diffusion of the pair of substitutional S and a vacancy on Si sites along the (101) twin boundary in MnP-type NiSi by RPBE (remark: not checked against measurements) → defect segregation energy with respect to bulk NiSi (negative = bound) -0.13 eV